crystal; space group; case; functional; remark; result
Co2 O6 Sc1 Sn1; R3; -; r²SCAN+U and HSE06; signs depend on the cell's orientation; "piezoelectric modulus e11 0.01 C/m²; piezoelectric modulus e14 -0.06 C/m²; piezoelectric modulus e15 0.07 C/m²; piezoelectric modulus e22 0.32 C/m²; piezoelectric modulus e31 -0.41 C/m²; piezoelectric modulus e33 -1.04 C/m²"
monoclinic SrNb2O6; -; for T = 600 K; r2SCAN; -; "lattice contribution to the thermal conductivity 2.4 W/(m·K); isotope-pure lattice thermal conductivity (LTC) 2.4 W/(m·K); lattice thermal conductivity including grain-boundary scattering (100 nm grains) 2.2 W/(m·K); lattice component of thermal diffusivity 0.85 mm²/s; isochoric heat capacity per unit volume 2.89 MJ/(m³ K); mode-heat-capacity-weighted average anharmonic linewidth as a percentage of frequency 5.0"
Ag1 P15; P-1; p-type carriers; HSE06+SOC; -; "S (600 K, doping 1e+18 cm⁻³) 652 μV/K; S (600 K, doping 1e+19 cm⁻³) 454 μV/K; S (600 K, doping 1e+20 cm⁻³) 258 μV/K; S (600 K, doping 1e+21 cm⁻³) 66 μV/K"
Ba5 Cl1 O15 Re3; P63cm; -; r2SCAN; -; "band center of the strongest IR absorption 700 cm^-1; integrated molar absorption coefficient of the strongest IR band 5224 km/mol; total integrated IR intensity 14387 km/mol; highest polar LO phonon frequency 942 cm^-1"